Computed values

| formula | system | method | mean internal parameter u |
|---|---|---|---|
| wurtzite-structure AlN containing 12.5 at.% beryllium and 12.5 at.% germanium relative to total cations | zero pressure, one Al₃₆Be₆Ge₆N₄₈ SQS | r2SCAN+rVV10 | 0.3807 |